Computed values

formula; symmetry; case; functional; remark; result
ordered TiGe0.5Si1.5; C222, No. 21; neutral Ge_Ti (site 1 of 3), 24-atom supercell, elemental reference states; MACE-MPA-0 (machine-learned potential); -; formation energy 3.4 eV
InGa2Al2Sb5; R3m; (11-20) surface, 6.6 Å film; GGA-PBEsol; -; surface formation energy 0.6 J m-2
BaCa2PbO; P4/mmm; neutral Pb vacancy, 30-atom cell; revPBE+D3(BJ); -; computed ε(lowest unoccupied) − ε(highest occupied) 0.000 eV
ordered Hg0.2Zn0.8S0.6Te0.4; R3m, No. 160; -; GGA-PBEsol; doubtful: the k-mesh, or the interpolation on it, may be too coarse; "cell length a 4.076 Å; unit cell dimension c 49.89 Å; ρ_calc 5.645 g cm⁻³; average nearest-neighbor distance 2.421 Å; average distance between S and its 4 nearest neighbours 2.402 Å"